| crystal | case | theory | remark | result |
|---|---|---|---|---|
| Co_3 on the α-cristobalite SiO2(101) surface, surface Cl concentration 4.9 nm⁻² | most stable of the structures adsorbed flat | r2SCAN+rVV10 | the flat form may be barely stable, or a saddle | closest Co···Co contact within the cluster 2.22 Å; minimum distance to surface Cl atoms 2.31 Å; net atomic charge summed over the cluster, Bader method 0.15 e; cluster-projected net spin moment, Hirshfeld scheme 5.1 Bohr magnetons; adhesion energy relative to the free cluster frozen in its supported geometry (positive = bound) 0.76 eV |
| a 2-atom Co cluster on Ge(100)-(2×1), with one H on each dimer atom | lowest form found, including any reaction with the surface | r2SCAN+rVV10 | it reacts with the surface, and a lower structure may well be missing | closest Co···Co contact within the cluster 2.43 Å; minimum distance to surface H atoms 1.64 Å; net atomic charge summed over the cluster, Bader method 0.98 e; cluster-projected net spin moment, Hirshfeld scheme 3.3 Bohr magnetons; adhesion energy relative to the free cluster frozen in its supported geometry (positive = bound) 4.52 eV |